## (210) BaMg₉Ag₂ surface [I4₁/amd]
r²SCAN results
surface energy γ: 0.78 J/m^2

## (110) Ti₂MoZn surface [Fm-3m]
the study of adsorption in HSE06 (starting from r2SCAN's structures) results
HSE06 adsorption energy of CO: -2.59 eV